DD-PBE0 on HSE06 geometries run on diamond cubic Si [Fd-3m], Au on Si's site next to interstitial F, charge 0, spin 1, about Cs symmetry, nucleus: Si with 4 Si at 2.34 to 2.36 Å, 3.73 Å from the atom with the most spin, mean of 2 alike (remark: the ground state is unsure) finished: net spin on the atom (in its Voronoi cell) = 0.040 electrons
r2SCAN+rVV10 with HSE06 band edges run on tungstenite (tungsten disulfide) [P63/mmc, No. 194], gold interstitial defect (remark: a lower state may be missing; a charge may not be stable) finished: zero phonon line (hole capture at charge 0) = 1.23 eV, relaxation energy (hole capture at charge 0) = 0.27 eV, emission width at 300 K (hole capture at charge 0) = 0.28 eV
transition-state theory on optB88-vdW//r2SCAN+rVV10 run on Ru(0001) at full monolayer H* coverage on fcc sites, reaction H2 → H* + H*, at a gas pressure of 10 Pa, in a 1.01 nm² simulation cell (remark: r2SCAN+rVV10 missed its lab check on barriers; assumes that the H is carried off; the product is barely a minimum) finished: log10 of the net rate per site in s⁻¹, ignoring competing reactions (150 °C) = -8.6, log10 of the net rate per site in s⁻¹, ignoring competing reactions (250 °C) = -6.4, log10 of the net rate per site in s⁻¹, ignoring competing reactions (350 °C) = -4.8, log10 of the net rate per site in s⁻¹, ignoring competing reactions (450 °C) = -3.7
r2SCAN+rVV10//rev-vdW-DF2 run on cyclo-C(CCH2)CHCHCHCH adsorbed on the Al/Ir-terminated IrAl(110) surface (remark: the same calculation in rev-vdW-DF2 missed its lab check on binding energies) finished: harmonic free energy of adsorption at 10 Pa (200 °C) = -1.99 eV, harmonic free energy of adsorption at 10 Pa (300 °C) = -1.66 eV, harmonic free energy of adsorption at 10 Pa (400 °C) = -1.35 eV
DFT (r2SCAN) run on a-InGaZnO (In:Ga:Zn = 2:1:2), In atom (bonded to 5 O and 1 H; to 5 O without the defect; 1.96 Å from the defect) at interstitial H (charge -1; as H on metal; nearest metals In at 1.9 Å, In at 2.0 Å, Zn at 3.1 Å, Zn at 3.3 Å and Zn at 3.5 Å) (remark: not checked against measurements; a learned potential made the glass; usually not the lowest form at this charge; includes a lasting rearrangement of the glass; without the cell's charged background, about 0.2 eV higher per unit of positive charge; with the core hole its sign may differ) finished: initial-state In 1s binding-energy shift (relative to its element's mean in the defect-free film) = -0.26 eV, initial-state In 1s binding-energy shift (relative to the same atom without the defect) = -0.53 eV
ωB97X-D3(BJ) run on gaseous TeCl(SH)⁻, doublet, anion of: chloro(sulfanyl)tellurium finished: Te-Cl distance = 2.688 Å, Te-S distance = 2.485 Å, Cl-Te-S angle = 159 degrees
PBEsol on HSE06 geometries run on bilayer of a-HfO2 on top of a-Al2O3, interstitial H (charge -1; 4.2 Å into the amorphous HfO2 from the interface; nearest its centre are H at 0.0 Å, Hf at 2.0 Å and Hf at 2.0 Å) in a stack (remark: atoms' shifts narrowly missed their lab check; one small model of the interface; includes a wider rearrangement of the stack) finished: initial-state Hf 4f binding-energy shift caused by the defect (one atom 2.0 Å from the defect's centre, the lower in value of 2 sorts there) = -0.13 eV, initial-state Hf 4f binding-energy shift caused by the defect (one atom 2.0 Å from the defect's centre, the higher in value of 2 sorts there) = 0.11 eV, initial-state O 1s binding-energy shift caused by the defect (mean over 2 atoms 2.4 Å from the defect's centre, the lower in value of 2 sorts there) = 0.14 eV, initial-state O 1s binding-energy shift caused by the defect (one atom 2.4 Å from the defect's centre, the higher in value of 2 sorts there) = 0.32 eV, initial-state O 1s binding-energy shift caused by the defect (one atom 2.6 Å from the defect's centre) = 0.08 eV, initial-state O 1s binding-energy shift caused by the defect (one atom 2.7 Å from the defect's centre) = -0.11 eV
scalar-relativistic MP2 run on isolated system of one neutral sodium atom and one neutral vanadium atom, lowest electronic state found, classical scattering, repulsive part of the potential, vs. center-of-mass energy (remark: not checked against measurements; less sure, as one determinant describes the pair poorly) finished: momentum-transfer cross section (at 100 eV) = 2.85 Å², momentum-transfer cross section (at 300 eV) = 1.49 Å², momentum-transfer cross section (at 1000 eV) = 0.688 Å², momentum-transfer cross section (at 3000 eV) = 0.306 Å²